Calculated properties

r²SCAN+rVV10 gives the reaction Si-O + HBr → Si-Br + H-O of one molecule with one Si-O bond in SiO₂ in non-crystalline form (one site chosen for a low-lying TS, d(Si–O) = 1.64 Å, ∠Si–O–Si = 128°, 4 O on the attacked Si, 2 Si on the leaving O) (remark: barely checked against measurements; a learned potential made the glass; probably about 0.2 eV too low, to judge by coupled cluster on molecules) an energy of the activated complex relative to the free gas and the bare glass of 0.57 eV and a ΔE‡ relative to the molecule's lowest minimum beside the bond of 0.90 eV.